We ran r2SCAN meta-GGA on Cu<sub>4</sub>In<sub>2</sub>SnSb [Pm] and found that its average volume per atom is 18.0 A^3/atom.